DFT results

Task: estimate the LAK on r2SCAN geometries result for an O atom (bonded to 1 In and 3 Zn at 1.92 to 2.23 Å) in amorphous InGaZnO4 (cooled at 270 K/ps) (defect-free, quenched sample 4) (remark: such values missed their lab check; a learned potential made the glass).
Answer: quadrupole coupling C_Q of ¹⁷O -2.07 MHz